When the reaction Ti-O + HF → Ti-F + H-O of one molecule with one Ti-O bond in SrTiO3 with an amorphous structure (at one 1.79 Å bond picked for a low transition state, with the attacked Ti bonded to 5 O, and the leaving O to 2 Ti and 1 Sr at angles of 106° and 157° to the bond, before the molecule comes) is calculated with r2SCAN+rVV10 (remark: a learned potential made the glass), the q_Bader(attacked Ti) is 2.21 e and the q_Bader(leaving O) is -1.16 e.